crystal & case & method & remark & ⁶⁷Zn NQCC (C_Q) [MHz] \\
\hline
low-density a-InGaZnO4 (ρ = 5.53 g/cm³) & Zn atom (bonded to 5 O at 1.92 to 2.33 Å), no defects, quench #2 & HSE06 on r2SCAN geometries & such values missed their lab check; a learned potential made the glass & 18.1 \\